Simulation summary

* α-cristobalite SiO2(101) with 4.9 single silanols per nm², reaction Ge-O-H* + GaMe3 → Ge-O-GaMe2* + CH4 (next cycle's ligand exchange; following O-H* + GeCl4 → O-GeCl3* + HCl and then O-GeCl3* + H2O → O-GeCl2(OH)* + HCl and then O-GeCl2(OH)* + H2O → O-GeCl(OH)2* + HCl and then O-GeCl(OH)2* + H2O → O-Ge(OH)3* + HCl; the grafted Ge is bonded to one O of the surface), 1.63 nm² cell: HSE06-D3(BJ)//r²SCAN+rVV10 (remark: not checked against measurements) reactant adsorption energy (negative if bound) -0.83 eV, ΔE from infinitely separated reactants to infinitely separated products -1.33 eV, reaction energy at the best site found, after byproduct desorption and relative to the separated reactants -1.67 eV, pre-desorption reaction energy E_rxn (vs. separated reactants) -1.56 eV, desorption energy of the gas-phase product 0.22 eV